Relaxed structures from a DFT study of a neutral Sb atom on Ge's site in clean Ge(001)-2×1, strained by −3.0% in its plane

They can include metastable forms and reference structures, such as a clean host or a free molecule. Learned potentials proposed many of the starting structures, and made any amorphous part.

A slab (Ge111H16Sb), relaxed in r2SCAN+rVV10 with the first 32 atoms held:
128
Lattice="10.975 0 0 0 10.975 0 0 0 32.5" pbc="T T F"
H 3.304 0.56 6
H 8.791 0.56 6
H 4.928 2.184 6
H 10.415 2.184 6
H 0.56 3.304 6
H 6.047 3.304 6
H 2.184 4.928 6
H 7.671 4.928 6
H 3.304 6.047 6
H 8.791 6.047 6
H 4.928 7.671 6
H 10.415 7.671 6
H 0.56 8.791 6
H 6.047 8.791 6
H 2.184 10.415 6
H 7.671 10.415 6
Ge 4.116 1.372 7.026
Ge 9.603 1.372 7.026
Ge 1.372 4.116 7.026
Ge 6.859 4.116 7.026
Ge 4.116 6.859 7.026
Ge 9.603 6.859 7.026
Ge 1.372 9.603 7.026
Ge 6.859 9.603 7.026
Ge 0 0 8.47
Ge 5.487 0 8.47
Ge 2.744 2.744 8.47
Ge 8.231 2.744 8.47
Ge 0 5.487 8.47
Ge 5.487 5.487 8.47
Ge 2.744 8.231 8.47
Ge 8.231 8.231 8.47
Ge 1.372 1.372 9.903
Ge 6.86 1.372 9.91
Ge 4.115 4.115 9.91
Ge 9.603 4.115 9.904
Ge 1.372 6.86 9.91
Ge 6.859 6.859 9.903
Ge 4.115 9.603 9.904
Ge 9.603 9.603 9.91
Ge 2.743 0 11.344
Ge 0 2.743 11.344
Ge 8.231 5.488 11.343
Ge 5.488 8.231 11.343
Ge 8.232 0 11.357
Ge 5.488 2.744 11.357
Ge 2.744 5.488 11.357
Ge 0 8.232 11.357
Ge 4.111 1.367 12.791
Ge 9.61 1.377 12.793
Ge 1.367 4.111 12.791
Ge 6.864 4.121 12.792
Ge 4.122 6.864 12.792
Ge 9.597 6.854 12.792
Ge 1.377 9.61 12.793
Ge 6.855 9.597 12.792
Ge 0.011 0.011 14.243
Ge 2.737 2.737 14.238
Ge 8.239 2.752 14.237
Ge 5.497 5.497 14.241
Ge 10.963 5.477 14.238
Ge 2.752 8.239 14.237
Ge 8.225 8.225 14.24
Ge 5.477 10.963 14.238
Ge 1.376 1.377 15.706
Ge 6.859 1.369 15.652
Ge 4.116 4.116 15.658
Ge 9.601 4.114 15.705
Ge 1.369 6.859 15.652
Ge 6.862 6.862 15.706
Ge 4.114 9.601 15.705
Ge 9.605 9.605 15.661
Ge 8.231 0.004 17.099
Ge 5.491 2.74 17.093
Ge 2.74 5.491 17.093
Ge 0.004 8.231 17.099
Ge 2.745 0.001 17.166
Ge 0.001 2.746 17.166
Ge 8.233 5.489 17.166
Ge 5.489 8.233 17.166
Ge 9.583 1.348 18.576
Ge 4.147 1.393 18.572
Ge 1.393 4.147 18.572
Ge 6.838 4.086 18.568
Ge 4.086 6.838 18.568
Ge 9.631 6.885 18.574
Ge 1.348 9.583 18.576
Ge 6.885 9.631 18.574
Ge 5.537 0.047 20.04
Ge 8.215 2.722 20.026
Ge 2.768 2.768 20.013
Ge 5.438 5.438 20.009
Ge 0.046 5.537 20.04
Ge 2.722 8.215 20.026
Ge 8.265 8.265 20.024
Ge 10.921 10.921 20.034
Ge 6.846 6.845 21.337
Ge 1.362 1.361 21.36
Ge 9.599 4.144 21.384
Ge 4.145 9.598 21.384
Ge 4.101 4.101 21.547
Ge 6.894 1.38 21.567
Ge 1.379 6.895 21.567
Ge 9.589 9.59 21.585
Ge 2.751 0.005 22.792
Ge 0.006 2.75 22.792
Ge 8.254 5.556 22.795
Ge 5.558 8.254 22.794
Ge 5.493 2.747 23.04
Ge 2.747 5.493 23.04
Ge 10.952 8.207 23.099
Ge 8.207 10.953 23.098
Ge 4.181 1.213 24.403
Ge 9.764 1.331 24.414
Ge 1.213 4.182 24.403
Ge 6.885 4.253 24.357
Ge 4.252 6.887 24.355
Ge 1.329 9.765 24.415
Ge 9.453 6.844 24.454
Ge 6.844 9.453 24.454
Ge 2.042 2.042 25.236
Ge 9.002 3.477 25.236
Ge 3.475 9.003 25.235
Ge 10.586 5.205 26.046
Ge 5.205 10.586 26.046
Ge 0.374 0.376 26.098
Sb 5.941 5.943 26.137
Ge 7.935 7.935 26.133

A slab (Ge111H16Sb, net moment 1 μB), relaxed in r2SCAN+rVV10 with the first 32 atoms held:
128
Lattice="10.975 0 0 0 10.975 0 0 0 32.5" pbc="T T F"
H 3.304 0.56 6
H 8.791 0.56 6
H 4.928 2.184 6
H 10.415 2.184 6
H 0.56 3.304 6
H 6.047 3.304 6
H 2.184 4.928 6
H 7.671 4.928 6
H 3.304 6.047 6
H 8.791 6.047 6
H 4.928 7.671 6
H 10.415 7.671 6
H 0.56 8.791 6
H 6.047 8.791 6
H 2.184 10.415 6
H 7.671 10.415 6
Ge 4.116 1.372 7.026
Ge 9.603 1.372 7.026
Ge 1.372 4.116 7.026
Ge 6.859 4.116 7.026
Ge 4.116 6.859 7.026
Ge 9.603 6.859 7.026
Ge 1.372 9.603 7.026
Ge 6.859 9.603 7.026
Ge 0 0 8.47
Ge 5.487 0 8.47
Ge 2.744 2.744 8.47
Ge 8.231 2.744 8.47
Ge 0 5.487 8.47
Ge 5.487 5.487 8.47
Ge 2.744 8.231 8.47
Ge 8.231 8.231 8.47
Ge 1.371 1.373 9.904
Ge 6.859 1.371 9.91
Ge 4.115 4.116 9.91
Ge 9.603 4.115 9.904
Ge 1.372 6.859 9.91
Ge 6.859 6.86 9.904
Ge 4.116 9.603 9.904
Ge 9.603 9.603 9.91
Ge 2.743 0 11.341
Ge 0 2.745 11.344
Ge 8.231 5.488 11.341
Ge 5.488 8.232 11.344
Ge 8.231 0 11.355
Ge 5.486 2.743 11.353
Ge 2.744 5.487 11.356
Ge 0 8.231 11.353
Ge 4.11 1.366 12.789
Ge 9.607 1.378 12.792
Ge 1.369 4.111 12.794
Ge 6.864 4.12 12.787
Ge 4.12 6.866 12.793
Ge 9.598 6.854 12.79
Ge 1.376 9.608 12.789
Ge 6.856 9.598 12.794
Ge 0.006 0.005 14.233
Ge 2.735 2.73 14.237
Ge 8.239 2.756 14.234
Ge 5.495 5.492 14.231
Ge 10.969 5.484 14.234
Ge 2.751 8.244 14.235
Ge 8.224 8.22 14.236
Ge 5.48 10.97 14.234
Ge 1.37 1.364 15.701
Ge 6.857 1.378 15.654
Ge 4.115 4.114 15.653
Ge 9.605 4.119 15.698
Ge 1.369 6.868 15.658
Ge 6.86 6.852 15.698
Ge 4.118 9.606 15.701
Ge 9.604 9.601 15.658
Ge 5.488 2.749 17.095
Ge 10.97 2.739 17.146
Ge 2.741 5.488 17.082
Ge 0.002 8.238 17.103
Ge 5.486 8.223 17.147
Ge 8.225 10.974 17.084
Ge 8.237 5.489 17.157
Ge 2.744 10.972 17.159
Ge 9.575 1.345 18.558
Ge 4.136 1.399 18.568
Ge 1.391 4.136 18.551
Ge 6.847 4.093 18.571
Ge 4.089 6.832 18.56
Ge 9.624 6.887 18.577
Ge 1.361 9.577 18.586
Ge 6.881 9.616 18.556
Ge 5.506 0.011 19.995
Ge 8.195 2.694 20.019
Ge 2.776 2.795 20.008
Ge 0.038 5.512 20.003
Ge 5.465 5.467 20.003
Ge 2.713 8.172 20.031
Ge 8.272 8.285 20.024
Ge 10.942 10.955 20.009
Ge 1.356 1.405 21.359
Ge 9.595 4.12 21.358
Ge 6.827 6.907 21.366
Ge 4.115 9.591 21.373
Ge 6.865 1.317 21.53
Ge 4.113 4.146 21.535
Ge 1.371 6.824 21.562
Ge 9.623 9.619 21.559
Ge 8.245 5.544 22.74
Ge 10.971 2.778 22.813
Ge 5.467 8.24 22.848
Ge 2.697 10.96 22.755
Ge 5.396 2.636 22.947
Ge 10.967 8.201 23.02
Ge 2.772 5.493 23.069
Ge 8.222 10.951 23.054
Ge 3.973 1.292 24.379
Ge 9.567 1.511 24.399
Ge 1.508 3.92 24.441
Ge 9.475 6.847 24.398
Ge 4.116 6.999 24.444
Ge 1.502 9.538 24.379
Sb 6.901 4.138 24.481
Ge 6.987 9.381 24.466
Ge 0.7 0.674 25.204
Ge 10.362 4.742 25.206
Ge 4.832 10.171 25.217
Ge 5.991 6.205 25.81
Ge 2.426 2.282 26.081
Ge 3.079 8.59 26.056
Ge 8.721 3.075 26.153
Ge 7.979 7.836 26.151

A slab (Ge111H16Sb, net moment 1 μB), relaxed in r2SCAN+rVV10 with the first 32 atoms held:
128
Lattice="10.975 0 0 0 10.975 0 0 0 32.5" pbc="T T F"
H 3.304 0.56 6
H 8.791 0.56 6
H 4.928 2.184 6
H 10.415 2.184 6
H 0.56 3.304 6
H 6.047 3.304 6
H 2.184 4.928 6
H 7.671 4.928 6
H 3.304 6.047 6
H 8.791 6.047 6
H 4.928 7.671 6
H 10.415 7.671 6
H 0.56 8.791 6
H 6.047 8.791 6
H 2.184 10.415 6
H 7.671 10.415 6
Ge 4.116 1.372 7.026
Ge 9.603 1.372 7.026
Ge 1.372 4.116 7.026
Ge 6.859 4.116 7.026
Ge 4.116 6.859 7.026
Ge 9.603 6.859 7.026
Ge 1.372 9.603 7.026
Ge 6.859 9.603 7.026
Ge 0 0 8.47
Ge 5.487 0 8.47
Ge 2.744 2.744 8.47
Ge 8.231 2.744 8.47
Ge 0 5.487 8.47
Ge 5.487 5.487 8.47
Ge 2.744 8.231 8.47
Ge 8.231 8.231 8.47
Ge 1.371 1.372 9.904
Ge 6.86 1.372 9.91
Ge 4.115 4.116 9.91
Ge 9.604 4.115 9.904
Ge 1.372 6.859 9.91
Ge 6.859 6.86 9.904
Ge 4.116 9.603 9.904
Ge 9.602 9.603 9.91
Ge 2.743 -0.001 11.341
Ge 0 2.744 11.344
Ge 8.231 5.487 11.342
Ge 5.488 8.231 11.344
Ge 8.231 0 11.356
Ge 5.486 2.742 11.353
Ge 2.744 5.487 11.355
Ge -0.001 8.231 11.353
Ge 4.11 1.366 12.79
Ge 9.609 1.376 12.793
Ge 1.366 4.112 12.794
Ge 6.863 4.119 12.788
Ge 4.121 6.863 12.792
Ge 9.598 6.854 12.79
Ge 1.376 9.607 12.789
Ge 6.854 9.599 12.793
Ge 0.012 0.007 14.235
Ge 2.737 2.736 14.234
Ge 8.235 2.75 14.232
Ge 5.499 5.494 14.234
Ge 10.963 5.48 14.237
Ge 2.748 8.237 14.232
Ge 8.226 8.225 14.234
Ge 5.474 10.965 14.236
Ge 1.375 1.373 15.701
Ge 6.856 1.371 15.655
Ge 4.119 4.114 15.654
Ge 9.596 4.114 15.699
Ge 1.369 6.86 15.658
Ge 6.863 6.86 15.698
Ge 4.108 9.6 15.7
Ge 9.609 9.601 15.658
Ge 5.489 2.744 17.095
Ge 10.968 2.74 17.147
Ge 2.743 5.483 17.084
Ge 0.004 8.233 17.101
Ge 5.483 8.225 17.145
Ge 8.231 10.973 17.084
Ge 8.233 5.492 17.157
Ge 2.741 10.973 17.158
Ge 9.578 1.344 18.564
Ge 4.142 1.389 18.57
Ge 1.386 4.137 18.556
Ge 6.835 4.1 18.57
Ge 4.09 6.831 18.561
Ge 9.631 6.879 18.578
Ge 1.345 9.59 18.583
Ge 6.88 9.62 18.552
Ge 5.539 0.03 20.007
Ge 8.209 2.722 20.003
Ge 2.754 2.762 19.994
Ge 5.44 5.449 20.019
Ge 0.055 5.528 20.023
Ge 2.722 8.198 20.006
Ge 8.256 8.267 20.005
Ge 10.919 10.941 20.032
Ge 1.357 1.375 21.375
Ge 9.642 4.092 21.366
Ge 6.855 6.859 21.36
Ge 4.14 9.594 21.356
Ge 6.893 1.365 21.534
Ge 4.064 4.118 21.531
Ge 1.391 6.877 21.559
Ge 9.573 9.598 21.563
Ge 8.285 5.514 22.745
Ge 0 2.729 22.841
Ge 5.507 8.233 22.809
Ge 2.729 10.938 22.757
Ge 5.383 2.646 22.946
Ge 10.954 8.221 23.022
Ge 8.238 0.022 23.066
Ge 2.725 5.476 23.052
Ge 4.055 1.218 24.389
Ge 9.751 1.359 24.437
Ge 9.613 6.726 24.408
Ge 4.259 6.818 24.402
Ge 1.321 9.729 24.378
Ge 6.672 9.719 24.433
Ge 1.164 4.223 24.456
Sb 6.884 4.157 24.477
Ge 1.96 2.075 25.219
Ge 7.504 7.604 25.208
Ge 3.427 8.924 25.212
Ge 8.96 3.243 25.79
Ge 0.369 0.329 26.052
Ge 10.603 5.216 26.15
Ge 5.047 10.642 26.084
Ge 5.826 5.973 26.152

A slab (Ge111H16Sb), relaxed in r2SCAN+rVV10 with the first 32 atoms held:
128
Lattice="10.975 0 0 0 10.975 0 0 0 32.5" pbc="T T F"
H 3.304 0.56 6
H 8.791 0.56 6
H 4.928 2.184 6
H 10.415 2.184 6
H 0.56 3.304 6
H 6.047 3.304 6
H 2.184 4.928 6
H 7.671 4.928 6
H 3.304 6.047 6
H 8.791 6.047 6
H 4.928 7.671 6
H 10.415 7.671 6
H 0.56 8.791 6
H 6.047 8.791 6
H 2.184 10.415 6
H 7.671 10.415 6
Ge 4.116 1.372 7.026
Ge 9.603 1.372 7.026
Ge 1.372 4.116 7.026
Ge 6.859 4.116 7.026
Ge 4.116 6.859 7.026
Ge 9.603 6.859 7.026
Ge 1.372 9.603 7.026
Ge 6.859 9.603 7.026
Ge 0 0 8.47
Ge 5.487 0 8.47
Ge 2.744 2.744 8.47
Ge 8.231 2.744 8.47
Ge 0 5.487 8.47
Ge 5.487 5.487 8.47
Ge 2.744 8.231 8.47
Ge 8.231 8.231 8.47
Ge 1.371 1.372 9.903
Ge 6.859 1.371 9.91
Ge 4.116 4.116 9.91
Ge 9.603 4.116 9.904
Ge 1.372 6.858 9.91
Ge 6.859 6.86 9.903
Ge 4.116 9.603 9.904
Ge 9.603 9.603 9.91
Ge 2.742 0 11.343
Ge 0 2.744 11.345
Ge 8.23 5.488 11.344
Ge 5.487 8.232 11.345
Ge 8.231 -0.001 11.357
Ge 5.486 2.742 11.357
Ge 2.744 5.487 11.358
Ge -0.001 8.23 11.356
Ge 4.108 1.366 12.792
Ge 9.608 1.377 12.792
Ge 1.367 4.109 12.794
Ge 6.863 4.12 12.79
Ge 4.121 6.865 12.793
Ge 9.597 6.854 12.793
Ge 1.377 9.607 12.791
Ge 6.854 9.598 12.794
Ge 0.006 0.005 14.236
Ge 2.733 2.732 14.244
Ge 8.239 2.755 14.238
Ge 5.495 5.493 14.239
Ge 10.969 5.481 14.239
Ge 2.753 8.242 14.24
Ge 8.22 8.219 14.242
Ge 5.478 10.968 14.239
Ge 1.368 1.364 15.706
Ge 6.857 1.377 15.654
Ge 4.114 4.115 15.66
Ge 9.604 4.118 15.703
Ge 1.374 6.862 15.658
Ge 6.857 6.853 15.707
Ge 4.118 9.604 15.707
Ge 9.602 9.601 15.657
Ge 8.224 -0.001 17.09
Ge 5.488 2.747 17.103
Ge 2.744 5.488 17.101
Ge 0.001 8.231 17.099
Ge 10.969 2.739 17.159
Ge 8.236 5.487 17.169
Ge 5.483 8.223 17.165
Ge 2.743 10.972 17.168
Ge 9.569 1.347 18.566
Ge 4.136 1.399 18.575
Ge 1.389 4.135 18.565
Ge 6.838 4.094 18.58
Ge 4.09 6.832 18.584
Ge 9.63 6.885 18.578
Ge 1.353 9.571 18.579
Ge 6.881 9.622 18.564
Ge 5.501 0.011 20.014
Ge 8.183 2.693 20.035
Ge 2.788 2.801 20.024
Ge 0.03 5.507 20.026
Ge 5.475 5.47 20.039
Ge 2.695 8.176 20.047
Ge 8.281 8.288 20.025
Ge 10.945 10.953 20.01
Ge 1.369 1.391 21.351
Ge 9.582 4.112 21.377
Ge 6.861 6.91 21.38
Ge 4.119 9.573 21.384
Ge 6.85 1.324 21.55
Ge 4.111 4.15 21.564
Ge 1.363 6.821 21.583
Ge 9.624 9.624 21.559
Ge 0.007 2.757 22.801
Ge 8.257 5.542 22.792
Ge 2.714 10.962 22.769
Ge 5.472 8.224 22.857
Ge 5.42 2.667 23.011
Ge 2.788 5.524 23.117
Ge 10.948 8.204 23.055
Ge 8.215 10.945 23.069
Ge 3.944 1.336 24.408
Ge 9.557 1.52 24.388
Ge 1.451 3.953 24.423
Ge 1.525 9.522 24.381
Ge 4.255 6.913 24.487
Ge 9.412 6.926 24.468
Ge 6.96 9.385 24.473
Sb 6.829 4.257 24.551
Ge 0.707 0.681 25.22
Ge 10.296 4.789 25.211
Ge 4.799 10.184 25.219
Ge 3.118 8.553 26.05
Ge 2.382 2.335 26.1
Ge 8.697 3.097 26.138
Ge 7.822 7.806 26.182
Ge 5.804 6.036 26.266

A slab (Ge111H16Sb), relaxed in r2SCAN+rVV10 with the first 32 atoms held:
128
Lattice="10.975 0 0 0 10.975 0 0 0 32.5" pbc="T T F"
H 3.304 0.56 6
H 8.791 0.56 6
H 4.928 2.184 6
H 10.415 2.184 6
H 0.56 3.304 6
H 6.047 3.304 6
H 2.184 4.928 6
H 7.671 4.928 6
H 3.304 6.047 6
H 8.791 6.047 6
H 4.928 7.671 6
H 10.415 7.671 6
H 0.56 8.791 6
H 6.047 8.791 6
H 2.184 10.415 6
H 7.671 10.415 6
Ge 4.116 1.372 7.026
Ge 9.603 1.372 7.026
Ge 1.372 4.116 7.026
Ge 6.859 4.116 7.026
Ge 4.116 6.859 7.026
Ge 9.603 6.859 7.026
Ge 1.372 9.603 7.026
Ge 6.859 9.603 7.026
Ge 0 0 8.47
Ge 5.487 0 8.47
Ge 2.744 2.744 8.47
Ge 8.231 2.744 8.47
Ge 0 5.487 8.47
Ge 5.487 5.487 8.47
Ge 2.744 8.231 8.47
Ge 8.231 8.231 8.47
Ge 1.372 1.372 9.904
Ge 6.859 1.372 9.91
Ge 4.115 4.117 9.91
Ge 9.603 4.115 9.903
Ge 1.372 6.859 9.91
Ge 6.859 6.859 9.904
Ge 4.116 9.603 9.903
Ge 9.604 9.603 9.91
Ge 2.744 0 11.343
Ge 0 2.744 11.345
Ge 8.232 5.487 11.343
Ge 5.488 8.232 11.344
Ge 8.232 0.001 11.357
Ge 5.487 2.744 11.355
Ge 2.744 5.489 11.358
Ge 0.001 8.232 11.357
Ge 4.11 1.368 12.791
Ge 9.609 1.378 12.794
Ge 1.367 4.111 12.792
Ge 6.865 4.12 12.79
Ge 4.12 6.867 12.794
Ge 9.599 6.854 12.792
Ge 1.379 9.608 12.792
Ge 6.855 9.598 12.792
Ge 0.01 0.007 14.238
Ge 2.733 2.734 14.238
Ge 8.241 2.755 14.241
Ge 5.497 5.495 14.235
Ge 10.969 5.482 14.24
Ge 2.753 8.243 14.244
Ge 8.223 8.222 14.239
Ge 5.481 10.969 14.236
Ge 1.371 1.371 15.706
Ge 6.861 1.372 15.657
Ge 4.115 4.116 15.652
Ge 9.604 4.121 15.706
Ge 1.372 6.862 15.662
Ge 6.86 6.856 15.702
Ge 4.119 9.61 15.706
Ge 9.607 9.599 15.656
Ge 5.487 2.747 17.093
Ge 2.747 5.486 17.096
Ge 0 8.231 17.107
Ge 8.238 10.973 17.092
Ge 2.745 0.003 17.167
Ge 10.974 2.744 17.163
Ge 8.236 5.496 17.168
Ge 5.489 8.23 17.158
Ge 9.581 1.344 18.571
Ge 4.138 1.406 18.574
Ge 1.395 4.143 18.569
Ge 6.835 4.095 18.565
Ge 4.09 6.843 18.57
Ge 9.63 6.886 18.591
Ge 1.353 9.58 18.579
Ge 6.896 9.616 18.564
Ge 5.519 0.015 19.997
Ge 8.187 2.704 20.015
Ge 2.776 2.79 20.032
Ge 0.035 5.51 20.037
Ge 5.466 5.473 20.014
Ge 2.692 8.175 20.035
Ge 10.955 10.951 20.028
Ge 8.279 8.284 20.052
Ge 1.36 1.399 21.388
Ge 9.608 4.082 21.367
Ge 6.877 6.854 21.388
Ge 4.117 9.589 21.351
Ge 6.865 1.334 21.531
Ge 4.1 4.174 21.544
Ge 1.359 6.848 21.59
Ge 9.634 9.622 21.584
Ge 0.029 2.783 22.845
Ge 8.342 5.552 22.789
Ge 5.5 8.246 22.802
Ge 2.74 10.958 22.77
Ge 5.414 2.683 22.961
Ge 8.273 0.05 23.073
Ge 2.716 5.464 23.111
Ge 10.95 8.21 23.105
Ge 3.917 1.421 24.391
Ge 4.041 7.059 24.418
Ge 6.932 9.482 24.398
Ge 1.511 9.59 24.405
Ge 9.553 1.605 24.473
Sb 7.05 4.04 24.523
Ge 1.228 4.109 24.48
Ge 9.624 6.704 24.498
Ge 0.719 0.765 25.214
Ge 4.784 10.282 25.238
Ge 6.207 6.397 25.291
Ge 7.995 7.911 26.048
Ge 2.346 2.445 26.051
Ge 10.653 5.132 26.146
Ge 3.09 8.643 26.11
Ge 8.855 3.176 26.309

A slab (Ge111H16Sb), relaxed in r2SCAN+rVV10 with the first 32 atoms held:
128
Lattice="10.975 0 0 0 10.975 0 0 0 32.5" pbc="T T F"
H 3.304 0.56 6
H 8.791 0.56 6
H 4.928 2.184 6
H 10.415 2.184 6
H 0.56 3.304 6
H 6.047 3.304 6
H 2.184 4.928 6
H 7.671 4.928 6
H 3.304 6.047 6
H 8.791 6.047 6
H 4.928 7.671 6
H 10.415 7.671 6
H 0.56 8.791 6
H 6.047 8.791 6
H 2.184 10.415 6
H 7.671 10.415 6
Ge 4.116 1.372 7.026
Ge 9.603 1.372 7.026
Ge 1.372 4.116 7.026
Ge 6.859 4.116 7.026
Ge 4.116 6.859 7.026
Ge 9.603 6.859 7.026
Ge 1.372 9.603 7.026
Ge 6.859 9.603 7.026
Ge 0 0 8.47
Ge 5.487 0 8.47
Ge 2.744 2.744 8.47
Ge 8.231 2.744 8.47
Ge 0 5.487 8.47
Ge 5.487 5.487 8.47
Ge 2.744 8.231 8.47
Ge 8.231 8.231 8.47
Ge 1.372 1.372 9.904
Ge 6.86 1.371 9.91
Ge 4.115 4.116 9.91
Ge 9.603 4.116 9.904
Ge 1.372 6.859 9.91
Ge 6.859 6.859 9.905
Ge 4.116 9.603 9.904
Ge 9.603 9.603 9.91
Ge 2.743 0 11.343
Ge 0 2.744 11.343
Ge 8.231 5.488 11.343
Ge 5.487 8.231 11.343
Ge 8.231 0 11.355
Ge 5.487 2.744 11.352
Ge 2.744 5.488 11.355
Ge 0 8.231 11.354
Ge 4.111 1.369 12.789
Ge 9.607 1.377 12.792
Ge 1.367 4.111 12.792
Ge 6.863 4.118 12.79
Ge 4.119 6.865 12.792
Ge 9.598 6.856 12.792
Ge 1.376 9.607 12.791
Ge 6.856 9.597 12.792
Ge 0.005 0.005 14.233
Ge 2.736 2.735 14.235
Ge 8.239 2.752 14.235
Ge 5.493 5.492 14.231
Ge 10.97 5.483 14.233
Ge 2.751 8.24 14.238
Ge 8.224 8.223 14.238
Ge 5.481 10.97 14.231
Ge 1.371 1.367 15.696
Ge 6.861 1.369 15.658
Ge 4.113 4.118 15.657
Ge 9.603 4.12 15.697
Ge 1.371 6.861 15.661
Ge 6.857 6.854 15.697
Ge 4.117 9.609 15.697
Ge 9.603 9.602 15.662
Ge 0 2.744 17.142
Ge 5.487 2.744 17.088
Ge 2.744 5.489 17.097
Ge -0.001 8.231 17.1
Ge 5.487 8.232 17.143
Ge 8.23 10.973 17.098
Ge 8.235 5.492 17.154
Ge 2.739 10.971 17.154
Ge 4.133 1.398 18.56
Ge 9.59 1.35 18.563
Ge 1.384 4.138 18.563
Ge 6.843 4.089 18.56
Ge 4.086 6.856 18.566
Ge 9.62 6.887 18.578
Ge 1.354 9.576 18.578
Ge 6.888 9.607 18.567
Ge 5.491 -0.001 19.986
Ge 8.221 2.726 20.009
Ge 2.755 2.762 20.009
Ge 0.024 5.515 20.012
Ge 5.485 5.489 19.985
Ge 2.704 8.195 20.041
Ge 8.27 8.269 20.042
Ge 10.95 10.948 20.013
Ge 1.364 1.368 21.395
Ge 9.611 4.12 21.395
Ge 6.862 6.861 21.401
Ge 4.112 9.601 21.4
Ge 6.929 1.272 21.473
Ge 4.047 4.215 21.471
Ge 1.346 6.85 21.562
Ge 9.628 9.614 21.563
Ge 0 2.745 22.817
Ge 8.257 5.505 22.818
Ge 5.487 8.232 22.82
Ge 2.717 10.958 22.817
Ge 0 8.232 23.048
Sb 5.488 2.744 23.093
Ge 2.722 5.501 23.059
Ge 8.254 10.964 23.062
Ge 9.562 1.533 24.42
Ge 1.417 3.957 24.417
Ge 9.473 6.91 24.429
Ge 4.073 7.005 24.42
Ge 6.901 9.457 24.42
Ge 1.501 9.553 24.43
Ge 3.858 1.307 24.544
Ge 7.119 4.18 24.546
Ge 0.658 0.669 25.252
Ge 10.322 4.823 25.251
Ge 6.177 6.249 25.287
Ge 4.795 10.209 25.283
Ge 7.88 7.888 26.097
Ge 3.092 8.572 26.098
Ge 2.283 2.367 26.153
Ge 8.7 3.127 26.153

A slab (Ge111H16Sb), relaxed in r2SCAN+rVV10 with the first 32 atoms held:
128
Lattice="10.975 0 0 0 10.975 0 0 0 32.5" pbc="T T F"
H 3.304 0.56 6
H 8.791 0.56 6
H 4.928 2.184 6
H 10.415 2.184 6
H 0.56 3.304 6
H 6.047 3.304 6
H 2.184 4.928 6
H 7.671 4.928 6
H 3.304 6.047 6
H 8.791 6.047 6
H 4.928 7.671 6
H 10.415 7.671 6
H 0.56 8.791 6
H 6.047 8.791 6
H 2.184 10.415 6
H 7.671 10.415 6
Ge 4.116 1.372 7.026
Ge 9.603 1.372 7.026
Ge 1.372 4.116 7.026
Ge 6.859 4.116 7.026
Ge 4.116 6.859 7.026
Ge 9.603 6.859 7.026
Ge 1.372 9.603 7.026
Ge 6.859 9.603 7.026
Ge 0 0 8.47
Ge 5.487 0 8.47
Ge 2.744 2.744 8.47
Ge 8.231 2.744 8.47
Ge 0 5.487 8.47
Ge 5.487 5.487 8.47
Ge 2.744 8.231 8.47
Ge 8.231 8.231 8.47
Ge 1.372 1.372 9.904
Ge 6.86 1.371 9.91
Ge 4.115 4.116 9.91
Ge 9.603 4.116 9.904
Ge 1.372 6.859 9.91
Ge 6.859 6.859 9.904
Ge 4.115 9.603 9.904
Ge 9.603 9.603 9.91
Ge 2.744 0 11.343
Ge 0 2.744 11.343
Ge 8.231 5.488 11.343
Ge 5.487 8.231 11.343
Ge 8.231 0 11.354
Ge 5.487 2.744 11.352
Ge 2.744 5.487 11.355
Ge 0 8.231 11.354
Ge 4.113 1.368 12.789
Ge 9.609 1.375 12.792
Ge 1.366 4.112 12.792
Ge 6.862 4.12 12.789
Ge 4.12 6.864 12.792
Ge 9.599 6.855 12.791
Ge 1.375 9.608 12.791
Ge 6.854 9.599 12.792
Ge 0.008 0.007 14.238
Ge 2.739 2.738 14.231
Ge 8.236 2.75 14.231
Ge 5.496 5.495 14.235
Ge 10.966 5.48 14.238
Ge 2.748 8.236 14.233
Ge 8.227 8.226 14.233
Ge 5.479 10.967 14.235
Ge 1.377 1.374 15.697
Ge 6.861 1.37 15.657
Ge 4.113 4.118 15.657
Ge 9.597 4.114 15.697
Ge 1.37 6.86 15.662
Ge 6.864 6.86 15.696
Ge 4.111 9.603 15.696
Ge 9.604 9.602 15.662
Ge 8.232 0.001 17.097
Ge 0 2.744 17.143
Ge 5.487 2.744 17.088
Ge 2.742 5.487 17.097
Ge 0 8.231 17.101
Ge 5.487 8.231 17.142
Ge 8.235 5.492 17.154
Ge 2.739 10.971 17.154
Ge 9.599 1.343 18.566
Ge 4.142 1.388 18.561
Ge 1.375 4.144 18.566
Ge 6.834 4.099 18.561
Ge 4.094 6.846 18.563
Ge 9.63 6.877 18.578
Ge 1.344 9.586 18.578
Ge 6.881 9.616 18.563
Ge 5.506 0.011 20.009
Ge 2.742 2.746 19.985
Ge 8.233 2.741 19.986
Ge 0.037 5.527 20.041
Ge 5.469 5.476 20.009
Ge 2.718 8.207 20.012
Ge 8.257 8.256 20.012
Ge 10.937 10.936 20.042
Ge 1.369 1.369 21.401
Ge 9.606 4.119 21.401
Ge 6.862 6.867 21.395
Ge 4.112 9.595 21.395
Ge 6.959 1.304 21.473
Ge 4.016 4.183 21.472
Ge 1.382 6.885 21.561
Ge 9.592 9.578 21.562
Ge -0.001 2.744 22.822
Ge 8.249 5.515 22.817
Ge 5.487 8.231 22.817
Ge 2.726 10.949 22.816
Ge 0 8.231 23.046
Sb 5.488 2.744 23.094
Ge 2.732 5.509 23.059
Ge 8.243 10.953 23.061
Ge 9.748 1.329 24.422
Ge 1.227 4.159 24.421
Ge 9.654 6.731 24.429
Ge 4.276 6.814 24.418
Ge 6.698 9.646 24.418
Ge 1.321 9.732 24.427
Ge 4.051 1.111 24.544
Ge 6.926 4.375 24.544
Ge 7.565 7.576 25.249
Ge 3.408 8.882 25.249
Ge 1.98 2.052 25.283
Ge 8.999 3.437 25.282
Ge 0.343 0.349 26.097
Ge 10.635 5.14 26.099
Ge 5.87 5.953 26.152
Ge 5.102 10.504 26.153
